Computed values

* amorphous InGaZnO4 of low density (4.75 g/cm³), O atom (bonded to 2 In, 1 Ga and 1 Zn; 2.70 Å from the defect) at an O vacancy holding one H (charge -1; as H on metal; the missing O was bonded to 1 In and 2 Ga; nearest metals Ga at 1.6 Å, Ga at 1.8 Å, In at 2.3 Å, Zn at 3.2 Å and Zn at 3.2 Å): DFT-r2SCAN (remark: not checked against measurements; a learned potential made the glass; metals trap two of the electrons, and in HSE06 such forms are almost never as stable as charge +1; without the cell's charged background, about 0.2 eV higher per unit of positive charge; with the core hole its sign may differ) initial-state O 1s core-level binding energy shift relative to the O average in the defect-free film -0.17 eV, initial-state ΔBE(O 1s) vs. the same atom without the defect -0.31 eV